Computed values

Cu self-diffusion along the coincidence interface of Cu(111) with Al-terminated wurtzite AlN(0001), 13:9 heterointerface supercell, azimuthal angle 13.9°, misfit strain of -2.2% and -2.2% accommodated in AlN by RPBE (remark: the same calculation in r2SCAN missed its lab check; an idealized interface) -> vacancy formation energy E_v^f (Cu) 0.95 eV, self-interstitial formation energy E_f^SIA of Cu 1.89 eV